Calculated properties

1. NbS (P$\bar{6}$m2), +2% biaxial strain parallel to (10$\bar{1}$0): HSE06 calculated bandgap 0.00 eV
2. BeZn4Se3Te2 (Imm2): HSE06 calculated bandgap 2.21 eV
3. LaCuO$_2$ (P6$_3$/mmc), under biaxial strain of +1% in the (0001) plane, other dimensions fixed: PBE0 calculated bandgap 4.63 eV
4. InAl$_5$P$_3$N$_3$ (P3m1): HISS calculated bandgap 0.57 eV
5. Ba$_2$GeO$_4$ (I4/mmm): evGW@r2SCAN calculated bandgap 4.94 eV
6. Ni$_2$HfGe$_2$ (I4/mmm): HSE06 calculated bandgap 0.00 eV
7. BiGaO$_3$ (Pcca): HSE06 calculated bandgap 3.14 eV
8. HfTeSe (C2/m): MS-PBEl calculated bandgap 0.00 eV
9. Sr$_2$SiF$_8$ (C2/m), [001] axis strained uniaxially by +2%: LDA calculated bandgap 6.61 eV
10. RbNaZn$_2$As$_2$ (P4mm): rev-vdW-DF2 calculated bandgap 0.00 eV
11. HfZrSe$_3$Te (P3m1), [1$\bar{1}$00] axis strained uniaxially by -2.25%: N12-SX calculated bandgap 0.00 eV
12. NiPt$_2$Ag$_3$Bi$_6$ (R$\bar{3}$): HSEsol calculated bandgap 0.00 eV
13. InAl$_3$Ga$_2$N$_6$ (Cm): HSEsol calculated bandgap 3.68 eV
14. TiCo$_2$Pt (P4/mmm), under biaxial strain of -2.25% in the (001) plane, other dimensions fixed: r2SCAN+rVV10 (remark: doubtful) calculated bandgap 0.00 eV
15. AlSb (P6$_3$/mmc), -1% biaxial strain parallel to (0001): HSE06 calculated bandgap 0.00 eV [observed: unstrained AlSb (F-43m): band gap 1.58 eV (indirect)]
16. VPt$_2$S$_3$Se$_3$ (P3m1): rVV10+SOC calculated bandgap 0.00 eV
17. Cd$_2$La$_2$CuAgP$_4$ (Cm): r2SCAN calculated bandgap 0.56 eV
18. Mg6GeO8 (Fm-3m), -3% biaxial strain in the (001) plane: TASK calculated bandgap 6.71 eV
19. La$_2$InGa$_3$Al$_4$ (Amm2): HSE06 calculated bandgap 0.00 eV
20. stannite Cu$_2$CdSnS$_4$: HISS calculated bandgap 1.81 eV [observed: band gap 1.29 eV (stannite, direct)]
21. FrScTe2 (P63/mmc): r2SCAN+SOC calculated bandgap 0.93 eV
22. PbCdSe2 (R3m), on the lattice of HgCdSe2: vdW-DF2 calculated bandgap 0.46 eV
23. Ga2SbBi (P-4m2): EV93 calculated bandgap 0.00 eV
24. wolframite-type InVO$_4$ (P2/c): optB88-vdW calculated bandgap 1.66 eV